Calculated properties

Crystal & System & Method & Remark & in-plane IR intensity per cell (x + y) [km/mol] \\
\hline
low-cristobalite SiO2(101) (single-silanol coverage: 4.9 nm⁻²) & band of the antisymmetric Si-O stretch of O bonded to two Si (one mode per cell) at the reacting site after the step O-H* + SiMe2(NMe2)2 → O-SiMe(NMe2)2* + CH4, lateral cell size 1.6 nm² & DFT-PBEsol & not checked against measurements; the product may have lower forms; rough, from few k-points & 140 \\